Computed values

Formula  Symmetry  Case  Method  Result
Heusler Ni2VAl (211) surface  -  treated as non-magnetic  r2SCAN  E_vac − EF 4.3 eV
triclinic MgMo2O2(PO4)2  P1, #1  -  r²SCAN+U  modulus of rigidity (G) 47 GPa; Young's modulus E 120 GPa
chalcopyrite ZnSiP2  I-42d  no spin  HSEsol  cell volume per atom 19 Å3/atom
orthorhombic AgMgGaTe3 (310) surface  C2221, #20  -  r²SCAN+rVV10  ionization energy (IE) calculated with a semilocal XC functional 5.42 eV; semilocal EA 4.09 eV